First-principles data

According to ωB97X-D3(BJ), the transition state for conversion of MoCl4 and CH3SH into Mo(CH3S)Cl3 and HCl by homogeneous vapor-phase protonolysis (on the S = 1 surface) has a Mo-Cl distance (breaking bond) of 2.59 Å, a Mo-Cl Mayer bond order (breaking bond) of 0.54, a H-S distance (breaking bond) of 1.67 Å, a H-S Mayer bond order (breaking bond) of 0.41, a Mo-S distance (forming bond) of 2.38 Å and a Mo-S Mayer bond order (forming bond) of 0.91.

At the ωB97X-D3(BJ) level, the gas-phase protolysis MoCp2Cl2 + HCl → MoCpCl3 + CpH shows a Mo-Cl distance (new bond in the first product) of 2.31 Å, a Mo-Cl Mayer bond order (new bond in the first product) of 1.04, a Hirshfeld charge on the Mo in the first product of 0.55 e, a H-C distance (new bond in the second product) of 1.11 Å and a H-C Mayer bond order (new bond in the second product) of 0.92.

At the ωB97X-D3(BJ) level, the product adduct in the gas-phase ligand-exchange reaction of Mo(CH3)Cl4 with Al(CH3)3 to give Mo(CH3)2Cl3 and Al(CH3)2Cl (S = 1/2) shows a Mo-Cl distance (bond that the reaction breaks) of 2.62 Å, a Mo-Cl Mayer bond order (bond that the reaction breaks) of 0.57, a Al-C distance (bond that the reaction breaks) of 3.65 Å, a Al-C Mayer bond order (bond that the reaction breaks) of 0.00, a Mo-C distance (bond that the reaction forms) of 2.10 Å and a Mo-C Mayer bond order (bond that the reaction forms) of 1.12.

At the ωB97X-D3(BJ) level, the gas-phase insertion MoCp2Cl2 + SiH2 → Mo(SiH2Cl)Cp2Cl shows a Mo-Cl distance (reacting bond in the first reactant) of 2.44 Å, a Mo-Cl Mayer bond order (reacting bond in the first reactant) of 0.91 and a Hirshfeld charge on the Mo in the first reactant of 0.50 e.